Simulation summary

LaPdF$_{6}$ [P$\bar{1}$, No. 2] by r2SCAN -> electron DOS effective mass 10 m_e, effective density of states for electrons at T = 300 K 8.3e+20 per cm³, CB1–CB2 separation within the CBM spin channel 0.00 eV, effective mass of holes 23 m_e, DOS effective mass m*$_{DOS}$ (holes) 15 m_e, VB effective density of states at 300 K 1.5e+21 per cm³
C7H9N3O4 [P-1] by r2SCAN+rVV10 -> electron DOS effective mass 5.3 m_e, effective density of states for electrons at T = 300 K 3.1e+20 per cm³, CB1–CB2 separation 0.12 eV, effective mass of holes 5.2 m_e, DOS effective mass m*$_{DOS}$ (holes) 6.4 m_e, VB effective density of states at 300 K 4.1e+20 per cm³
SrSnSe$_{2}$ [P2$_{1}$/c, No. 14] by r2SCAN+rVV10 -> electron DOS effective mass 0.86 m_e, effective density of states for electrons at T = 300 K 2e+19 per cm³, CB1–CB2 separation 0.09 eV, effective mass of holes 0.28 m_e, DOS effective mass m*$_{DOS}$ (holes) 0.41 m_e, VB effective density of states at 300 K 6.6e+18 per cm³
langbeinite (sulfate of potash magnesia) by r2SCAN -> electron DOS effective mass 0.52 m_e, effective density of states for electrons at T = 300 K 9.4e+18 per cm³, CB1–CB2 separation 1.37 eV, effective mass of holes 24 m_e, DOS effective mass m*$_{DOS}$ (holes) 20 m_e, VB effective density of states at 300 K 2.2e+21 per cm³
ordered MgTe$_{0.5}$Se$_{0.5}$ [P4/mmm, No. 123] by r2SCAN -> electron DOS effective mass 0.26 m_e, effective density of states for electrons at T = 300 K 3.4e+18 per cm³, CB1–CB2 separation 0.63 eV, effective mass of holes 0.69 m_e, DOS effective mass m*$_{DOS}$ (holes) 2.9 m_e, VB effective density of states at 300 K 1.2e+20 per cm³
K$_{4}$TlLa$_{3}$S$_{8}$ [R$\bar{3}$m, No. 166] by r2SCAN+rVV10 -> electron DOS effective mass 0.31 m_e, effective density of states for electrons at T = 300 K 4.3e+18 per cm³, CB1–CB2 separation 2.29 eV, effective mass of holes 2.3 m_e, DOS effective mass m*$_{DOS}$ (holes) 3.8 m_e, VB effective density of states at 300 K 1.9e+20 per cm³
Hf$_{2}$PdPtSn$_{2}$ [Pm, No. 6] by r2SCAN -> electron DOS effective mass 0.70 m_e, effective density of states for electrons at T = 300 K 1.5e+19 per cm³, CB1–CB2 separation 0.16 eV, effective mass of holes 0.67 m_e, DOS effective mass m*$_{DOS}$ (holes) 2.3 m_e, VB effective density of states at 300 K 9e+19 per cm³
Nd2(C2O4)3·6H2O [P-1] by r2SCAN+rVV10 -> electron DOS effective mass 12 m_e, effective density of states for electrons at T = 300 K 1e+21 per cm³, CB1–CB2 separation 0.16 eV, effective mass of holes 4.3 m_e, DOS effective mass m*$_{DOS}$ (holes) 8.4 m_e, VB effective density of states at 300 K 6.1e+20 per cm³
Ba2Rb3Se6U [No. 12] by r2SCAN+rVV10 -> electron DOS effective mass 6.0 m_e, effective density of states for electrons at T = 300 K 3.7e+20 per cm³, CB1–CB2 separation within the CBM spin channel 0.01 eV, DOS effective mass m*$_{DOS}$ (holes) 20 m_e, VB effective density of states at 300 K 2.2e+21 per cm³, energy separation to the next valence band of the same spin 0.11 eV
TaNiGa [F$\bar{4}$3m, No. 216] by r2SCAN -> electron DOS effective mass 1.2 m_e, effective density of states for electrons at T = 300 K 3.5e+19 per cm³, CB1–CB2 separation 1.09 eV, effective mass of holes 0.32 m_e, DOS effective mass m*$_{DOS}$ (holes) 1.2 m_e, VB effective density of states at 300 K 3.2e+19 per cm³
Ga2O(PO4) [P-1] by r2SCAN -> electron DOS effective mass 2.2 m_e, effective density of states for electrons at T = 300 K 8.1e+19 per cm³, CB1–CB2 separation 1.07 eV, effective mass of holes 4.8 m_e, DOS effective mass m*$_{DOS}$ (holes) 8.7 m_e, VB effective density of states at 300 K 6.4e+20 per cm³
SmMnSbO [P4/nmm] by r2SCAN -> electron DOS effective mass 4.3 m_e, effective density of states for electrons at T = 300 K 2.2e+20 per cm³, CB1–CB2 separation within the CBM spin channel 0.00 eV, effective mass of holes 0.51 m_e, DOS effective mass m*$_{DOS}$ (holes) 3.0 m_e, VB effective density of states at 300 K 1.3e+20 per cm³
Na$_{2}$ScSbSe$_{4}$ [P2/m, No. 10] by r2SCAN+rVV10 -> electron DOS effective mass 1.7 m_e, effective density of states for electrons at T = 300 K 5.8e+19 per cm³, CB1–CB2 separation 0.06 eV, effective mass of holes 0.63 m_e, DOS effective mass m*$_{DOS}$ (holes) 1.4 m_e, VB effective density of states at 300 K 4.2e+19 per cm³
BaRuF$_{6}$ [R$\bar{3}$m, No. 166] by r2SCAN -> electron DOS effective mass 16 m_e, effective density of states for electrons at T = 300 K 1.7e+21 per cm³, CB1–CB2 separation within the CBM spin channel 0.00 eV, effective mass of holes 37 m_e, DOS effective mass m*$_{DOS}$ (holes) 19 m_e, VB effective density of states at 300 K 2e+21 per cm³
ThHfFe$_{2}$H$_{6}$ [R$\bar{3}$m, No. 166] by r2SCAN -> electron DOS effective mass 8.8 m_e, effective density of states for electrons at T = 300 K 6.6e+20 per cm³, CB1–CB2 separation 0.28 eV, effective mass of holes 1.7 m_e, DOS effective mass m*$_{DOS}$ (holes) 4.3 m_e, VB effective density of states at 300 K 2.3e+20 per cm³
KPdHCl$_{6}$ [P$\bar{1}$, No. 2] by r2SCAN+rVV10 -> electron DOS effective mass 7.5 m_e, effective density of states for electrons at T = 300 K 5.1e+20 per cm³, CB1–CB2 separation 0.30 eV, effective mass of holes 4.2 m_e, DOS effective mass m*$_{DOS}$ (holes) 4.9 m_e, VB effective density of states at 300 K 2.7e+20 per cm³
Fe(NO$_{3}$)$_{3}$·5H$_{2}$O [P$\bar{1}$, No. 2] by r2SCAN+U+rVV10 -> electron DOS effective mass 23 m_e, effective density of states for electrons at T = 300 K 2.8e+21 per cm³, CB1–CB2 separation within the CBM spin channel 0.00 eV, opposite-spin CB edge relative to the overall CB minimum 1.82 eV, effective mass of holes 20 m_e, DOS effective mass m*$_{DOS}$ (holes) 12 m_e
Na$_{5}$PuO$_{5}$ [C2/m, No. 12] by r2SCAN -> electron DOS effective mass 23 m_e, effective density of states for electrons at T = 300 K 2.7e+21 per cm³, CB1–CB2 separation within the CBM spin channel 0.43 eV, effective mass of holes 36 m_e, DOS effective mass m*$_{DOS}$ (holes) 19 m_e, VB effective density of states at 300 K 2.1e+21 per cm³
Cs2RbMgH5 [Immm] by r2SCAN -> electron DOS effective mass 0.59 m_e, effective density of states for electrons at T = 300 K 1.1e+19 per cm³, CB1–CB2 separation 1.11 eV, effective mass of holes 1.4 m_e, DOS effective mass m*$_{DOS}$ (holes) 2.0 m_e, VB effective density of states at 300 K 7e+19 per cm³
Na$_{4}$Pt$_{3}$O$_{8}$ [R$\bar{3}$m, No. 166] by r2SCAN -> electron DOS effective mass 4.3 m_e, effective density of states for electrons at T = 300 K 2.2e+20 per cm³, CB1–CB2 separation 0.01 eV, effective mass of holes 5.4 m_e, DOS effective mass m*$_{DOS}$ (holes) 14 m_e, VB effective density of states at 300 K 1.3e+21 per cm³
Y$_{3}$BiO$_{6}$ [Cmc2$_{1}$, No. 36] by r2SCAN -> electron DOS effective mass 1.2 m_e, effective density of states for electrons at T = 300 K 3.3e+19 per cm³, CB1–CB2 separation 0.59 eV, effective mass of holes 1.8 m_e, DOS effective mass m*$_{DOS}$ (holes) 1.8 m_e, VB effective density of states at 300 K 6e+19 per cm³
InTiF$_{4}$ [C2/c, No. 15] by r2SCAN+U -> electron DOS effective mass 9.9 m_e, effective density of states for electrons at T = 300 K 7.8e+20 per cm³, CB1–CB2 separation within the CBM spin channel 0.00 eV, opposite-spin CB edge relative to the overall CB minimum 0.52 eV, effective mass of holes 6.2 m_e, DOS effective mass m*$_{DOS}$ (holes) 3.8 m_e
RaFe2AmO5 [P4/nmm] by r2SCAN+U -> electron DOS effective mass 0.43 m_e, effective density of states for electrons at T = 300 K 7e+18 per cm³, CB1–CB2 separation within the CBM spin channel 0.41 eV, opposite-spin CB edge relative to the overall CB minimum 0.33 eV, effective mass of holes 22 m_e, DOS effective mass m*$_{DOS}$ (holes) 15 m_e
CaMnO$_{2}$ [P2$_{1}$/m, No. 11] by r2SCAN+U -> electron DOS effective mass 0.39 m_e, effective density of states for electrons at T = 300 K 6.1e+18 per cm³, CB1–CB2 separation within the CBM spin channel 0.38 eV, effective mass of holes 2.2 m_e, DOS effective mass m*$_{DOS}$ (holes) 5.1 m_e, VB effective density of states at 300 K 2.9e+20 per cm³